According to DD-PBE0 on HSE06 geometries, a tantalum–strontium defect pair (TaZr–SrZr) in monoclinic zirconium(IV) oxide (charge -2, spin 1/2, about C1 symmetry, nucleus: Zr with 7 O at 2.06 to 2.27 Å, 3.42 Å from the atom with the most spin) (remark: hardly checked against measurements for such a metal; the isotropic part lacks core polarization) has an axial hyperfine parameter b of ⁹¹Zr (defined by A∥ = a + 2b) of 0.53 MHz. According to DFT-HSE06, an yttrium–lanthanum defect pair (YHf–LaZr) in ordered Hf0.5Zr0.5O2 [Pc] (polar orthorhombic phase, Hf and Zr in alternate (001) planes, charge -1, spin 1/2, about C1 symmetry, nucleus: Zr with 7 O at 2.03 to 2.31 Å, 2.13 Å from the atom with the most spin) (remark: this charge is never the stable one; the isotropic part lacks core polarization) has an axial hyperfine parameter b of ⁹¹Zr (defined by A∥ = a + 2b) of -0.98 MHz.